First-principles data

## Mo3Si (space group Pm-3n), Cr3Si-type structure, in shear on (001) along [010], other stresses relaxed
DFT (r2SCAN) results
remark: not checked against measurements; approximate; only a few wavevectors were tested
critical true stress σ_c (phonon instability occurs first): 23.1 GPa
engineering shear strain γ at first instability: 28.5 %